formula	symmetry	system	method	remark	result
lithium cobalt chromium sulfide (LiCoCr₄S₈)	F4̄3m	-	r²SCAN	-	maximum atomic magnetic moment μ_max 2.67 μB; volume magnetization μ_0M 0.38 T; absolute DOS spin polarization at E_F 83 %; energy gain of the FM state over the most stable alternative spin configuration -43 meV per magnetic atom
AcCrGe3	P63/mmc	(20-21) surface	r²SCAN	-	surface formation energy 0.82 J m⁻²
Mn₃(SCN)₂S₂	C2/m	-	r²SCAN+rVV10	-	E_f -0.22 eV atom⁻¹
barium ruthenium oxide (Ba₂RuO₆)	Amm2	-	r²SCAN	the magnetic order is undecided	net magnetization 0.22 μB per atom